Computed values

HfWAg (space group P4/nmm)
functional: DFT-PBEsol
average DOS within approximately ±0.4 eV of the Fermi level: 0.468 states/eV per atom

Co8Ni (space group I4/mmm), neutral Ni-on-Co antisite (next to 11 Co and 1 Ni), 27-atom cell, Co-rich
functional: BEEF-vdW
remark: doubtful: it includes the strain energy of another functional's geometry
ΔE<sub>f</sub>: -0.21 eV

ilmenite-type ZnSiO<sub>3</sub>, Rh<sub>Si</sub>, 1 in 8
functional: hybrid DFT (HSE06)
remark: doubtful: it includes the strain energy of another functional's geometry
substitutional energy: 6.72 eV

Na<sub>2</sub>CdSnS<sub>4</sub> (100) surface (space group I-4, no. 82), 16.1 Å film
functional: PET-OMat-S (machine-learned potential)
specific surface energy: 0.33 J m-2

CuNbO<sub>3</sub> (010) surface (space group P-1, no. 2), 4.5 Å film
functional: DFT-PBEsol
theoretical bandgap: 1.09 eV
experiment: bulk CuNbO3 (C2/m): band gap = 2.0 eV (approximate value)

Rh<sub>2</sub>CuAl (space group Fm-3m, no. 225)
functional: PET-MAD-S 1.6 (machine-learned potential)
mean atomic volume: 13.0 Å^3/atom

HfNb<sub>2</sub>Ge (space group Cmcm, no. 63)
functional: OFR2
remark: doubtful: it includes the strain energy of another functional's geometry
E<sub>f</sub>: -0.46 eV atom⁻¹

Cs<sub>2</sub>AgVS<sub>4</sub> (space group Fddd, no. 70), Sn<sub>V</sub>, 25% Sn
functional: GAM
remark: doubtful
total spin moment m<sub>s</sub> of the cell: 1.001 μB

MgScPt (10-10) surface (space group P-62m, no. 189), 6.1 Å film
functional: DFT (r2SCAN)
average nearest-neighbour interatomic distance: 2.649 Å
slab thickness d between the centres of the outermost atoms: 4.547 Å
minimum atomic pair distance r<sub>min</sub>: 2.592 Å

ScCuGe (10-10) surface (space group P-62m, no. 189), 22.3 Å film
functional: r2SCAN+SOC
average DOS within approximately ±0.2 eV of the Fermi level: 0.214 states/eV per atom

In<sub>3</sub>Ga<sub>2</sub>As<sub>2</sub>Sb<sub>3</sub> (100) surface (space group I-4m2, no. 119), 4.4 Å film
functional: DFT-PBEsol
electron affinity χ: 4.22 eV

Zr2NbPd (space group P4/mmm)
functional: DFT (r2SCAN)
theoretical bandgap: 0.00 eV

BaSrSnGe (space group C2, no. 5)
functional: PET-OMAD-S (machine-learned potential)
mean atomic volume: 33.1 Å^3/atom

Cd4HgTe5 (space group I-4m2)
functional: DFT (r2SCAN)
a-axis length: 4.643 Å
c-axis length: 32.75 Å

HfV<sub>2</sub>O<sub>6</sub> (space group C2/m, no. 12), Al<sub>V</sub>, 1 in 6
functional: DFT-PBEsol
total spin moment m<sub>s</sub> of the cell: 4 μB
largest single-site spin moment (m<sub>max</sub>): 0.661 μB

CaAuBi (space group F-43m), (110) surface, 4.8 Å film
functional: DFT (LDA)
remark: doubtful: it includes the strain energy of another functional's geometry
specific surface energy: 0.90 J m-2

Ag<sub>8</sub>Sb (100) surface (space group I4/mmm, no. 139), 8.7 Å film
functional: optPBE-vdW
average DOS within approximately ±0.2 eV of the Fermi level: 0.272 states/eV per atom

TiNb<sub>3</sub> (space group Fm-3m, no. 225)
functional: DFT (r2SCAN)
theoretical bandgap: 0.00 eV

Cd<sub>3</sub>ZnS<sub>3</sub>Se (010) surface (space group Cm, no. 8), 10.2 Å film
functional: hybrid DFT (HSE06)
ionisation energy: 6.53 eV

AlSbSe<sub>4</sub> (space group C2/m, no. 12), Sb<sub>Se</sub>[0] (next to 1 Al and 2 Sb), 36-atom cell
functional: rVV10
average DOS within approximately ±0.4 eV of the Fermi level: 0.365 states/eV per atom

TlMnSbI<sub>6</sub> (space group P312, no. 149)
functional: SevenNet-0 (machine-learned potential)
E<sub>f</sub>: -0.62 eV atom⁻¹

Ca<sub>6</sub>IrAg<sub>5</sub> (space group Cmmm, no. 65)
functional: MACE-MPA-0 (machine-learned potential)
mean atomic volume: 24.5 Å^3/atom

TiRu<sub>5</sub>Si<sub>4</sub> (space group P4/mmm, no. 123)
functional: hybrid DFT (HSE06)
remark: doubtful: it includes the strain energy of another functional's geometry
E<sub>f</sub>: -0.88 eV atom⁻¹

Sr<sub>2</sub>CaO<sub>3</sub> (space group P-3m1, no. 164)
functional: DFT-PBEsol
mean atomic volume: 15.7 Å^3/atom

CdZn7S6Se2 (space group P1), neutral Zn vacancy (site 7 of 7), 32-atom cell, from the pure elements
functional: SevenNet-0 (machine-learned potential)
ΔE<sub>f</sub>: 3.00 eV

Al2B4N5As (space group R3), Cd substituting for Al (site 2 of 2), 1 in 8
functional: optPBE-vdW
remark: doubtful: it includes the strain energy of another functional's geometry
substitutional energy: 5.72 eV

Nb<sub>2</sub>WMo<sub>8</sub> (001) surface (space group C2/m, no. 12), 6.8 Å film
functional: DFT (r2SCAN)
average nearest-neighbour interatomic distance: 2.598 Å
slab thickness d between the centres of the outermost atoms: 5.747 Å
minimum atomic pair distance r<sub>min</sub>: 2.524 Å

Ta<sub>5</sub>Si<sub>3</sub> (space group Fmmm, no. 69), Fe<sub>Si</sub> (10-fold site), 1 in 12
functional: DFT-PBEsol
substitutional energy: 1.96 eV

Ca<sub>4</sub>MgTe<sub>4</sub>S (space group Immm, no. 71)
functional: DFT-PBEsol
remark: doubtful: the cell and its end members may not have kept one structure
ΔH<sub>mix</sub> relative to Ca<sub>4</sub>MgS<sub>5</sub> (Immm) and Ca<sub>4</sub>MgTe<sub>5</sub> (Immm): 32.82 meV atom⁻¹

CoPt2Al4 (space group R-3m), (0001) surface, 20.3 Å film
functional: hybrid DFT (HSE06)
vacuum work function: 4.33 eV

WTiSi2 (space group Pmn21)
functional: DFT (r2SCAN)
a-axis length: 3.981 Å
b-axis length: 6.026 Å
c-axis length: 4.814 Å
theoretical density: 8.278 g cm⁻³
average nearest-neighbour interatomic distance: 2.510 Å
minimum atomic pair distance r<sub>min</sub>: 2.499 Å

Ag (space group Fm-3m), Ru substituting for Ag, 1 in 27
functional: DFT-PBEsol
remark: doubtful
substitutional energy: 1.93 eV